Crystal	Symmetry	Method	Result
ZrSeS<sub>2</sub>	P2<sub>1</sub>/m	DFT-HSE06	calculated E<sub>g</sub> (direct) 1.34 eV; calculated fundamental gap including spin–orbit effects 1.23 eV
Cu<sub>2</sub>Mg<sub>5</sub>V<sub>2</sub>O<sub>12</sub>	C2/m	DFT-HSE06	calculated E<sub>g</sub> (direct) 2.43 eV; mass density 4.17 g/cc